DFT results

Q: What does r2SCAN+rVV10 give for a surface In atom (bonded to 5 O, and to O of the adsorbate; 1.4 Å below the adsorbate-free surface's top heavy atom; one of 2 alike) beside the adsorbed product of the step OH* + HCOOH → O2CH* + H2O on hydroxylated bixbyite In2O3(111) surface with 3.4 bridging OH groups per nm² (coverage = 0.56/nm2) (remark: the product may have lower forms)?
A: The shortest In–O bond length is 2.11 Å, the maximum In–O bond length is 2.32 Å and the interatomic distance of the In-O bond (substrate to adsorbate) is 2.21 Å.